PBEsol run on perovskite SrZrO3 with 1 Nb for Zr and 1 N for O in 8 formula units, lowest arrangement found, stress-free, space group P1, pseudocubic axes a ≤ b ≤ c (remark: the same calculation in r2SCAN+rVV10 missed its lab check; the cell is polar, so this may be a frozen ferroelectric's response) finished: a-axis soft-mode frequency = 113 1/cm, soft-mode frequency along the b axis = 193 1/cm, polar soft-mode frequency ωSM along c = 206 1/cm, fractional soft-mode contribution to ε_ion along a = 0.18, fraction of the b-axis ionic permittivity due to the soft mode = 0.14, fractional soft-mode contribution to ε_ion along c = 0.11
PBEsol run on perovskite CaTiO3/CaHfO3 (111) superlattice, period of 1 + 1 cation planes, relaxed to zero stress, P21/c, pseudocubic frame with a ≤ b ≤ c (remark: the same calculation in r2SCAN+rVV10 missed its lab check) finished: a-axis soft-mode frequency = 136 1/cm, soft-mode frequency along the b axis = 178 1/cm, polar soft-mode frequency ωSM along c = 178 1/cm, fractional soft-mode contribution to ε_ion along a = 0.13, fraction of the b-axis ionic permittivity due to the soft mode = 0.20, fractional soft-mode contribution to ε_ion along c = 0.20
r²SCAN+rVV10 run on anatase-phase TiO2/SnO2 superlattice with (001) interfaces, repeated bilayers of 5 and 1 cation planes, free of stress, I-4m2 symmetry, axes follow the ideal anatase cell, labeled so that a ≤ b (remark: this method missed its lab check) finished: a-axis soft-mode frequency = 114 1/cm, soft-mode frequency along the b axis = 114 1/cm, polar soft-mode frequency ωSM along c = 363 1/cm, fractional soft-mode contribution to ε_ion along a = 0.11, fraction of the b-axis ionic permittivity due to the soft mode = 0.11, fractional soft-mode contribution to ε_ion along c = 0.49
r²SCAN+rVV10 run on rutile-structured TiO2 with Ti-site co-substitution of 1 In and 1 V per 16-f.u. supercell, lowest-energy config. found, stress = 0, SG Cm, ideal rutile axes, a ≤ b (remark: this method missed its lab check; the cell is polar, so this may be a frozen ferroelectric's response; undoped rutile TiO2 comes out much too soft) finished: a-axis soft-mode frequency = 73 1/cm, soft-mode frequency along the b axis = 73 1/cm, polar soft-mode frequency ωSM along c = 74 1/cm, fractional soft-mode contribution to ε_ion along a = 0.14, fraction of the b-axis ionic permittivity due to the soft mode = 0.14, fractional soft-mode contribution to ε_ion along c = 0.28
r²SCAN+rVV10 run on perovskite-structured PbTiO3, (111) film at +2% biaxial strain, monoclinic Cm, pseudocubic axes named in order a ≤ b ≤ c (remark: this method missed its lab check; the cell is polar, so this may be a frozen ferroelectric's response; r2SCAN+rVV10 missed a lab check of how strain shifts anatase's soft mode) finished: a-axis soft-mode frequency = 54 1/cm, soft-mode frequency along the b axis = 54 1/cm, polar soft-mode frequency ωSM along c = 78 1/cm, fractional soft-mode contribution to ε_ion along a = 0.61, fraction of the b-axis ionic permittivity due to the soft mode = 0.61, fractional soft-mode contribution to ε_ion along c = 0.45
LDA run on perovskite SrTiO3/CaTiO3 (001) superlattice, 1:3 layering, zero stress, Pmc21, pc axes labelled a ≤ b (remark: the same calculation in r2SCAN+rVV10 missed its lab check; the cell is polar, so this may be a frozen ferroelectric's response; omits the quantum motion that keeps real SrTiO3 non-polar) finished: a-axis soft-mode frequency = 60 1/cm, soft-mode frequency along the b axis = 60 1/cm, polar soft-mode frequency ωSM along c = 105 1/cm, fractional soft-mode contribution to ε_ion along a = 0.42, fraction of the b-axis ionic permittivity due to the soft mode = 0.42, fractional soft-mode contribution to ε_ion along c = 0.67
r²SCAN+rVV10 run on rocksalt SrO with 1 Sr replaced by Mg in a supercell of 16 formula units, fully relaxed, R3m, pseudocubic setting, a ≤ b ≤ c (remark: this method missed its lab check) finished: a-axis soft-mode frequency = 215 1/cm, soft-mode frequency along the b axis = 215 1/cm, polar soft-mode frequency ωSM along c = 215 1/cm, fractional soft-mode contribution to ε_ion along a = 0.16, fraction of the b-axis ionic permittivity due to the soft mode = 0.16, fractional soft-mode contribution to ε_ion along c = 0.16
LDA run on Hf-doped SrZrO3 perovskite (2 Hf replacing Zr per 8 f.u.), one quasirandom cell at its zero-stress lattice parameters, P21/m space group, pseudocubic axes ordered a ≤ b ≤ c (remark: the same calculation in r2SCAN+rVV10 missed its lab check) finished: a-axis soft-mode frequency = 110 1/cm, soft-mode frequency along the b axis = 151 1/cm, polar soft-mode frequency ωSM along c = 151 1/cm, fractional soft-mode contribution to ε_ion along a = 0.13, fraction of the b-axis ionic permittivity due to the soft mode = 0.13, fractional soft-mode contribution to ε_ion along c = 0.11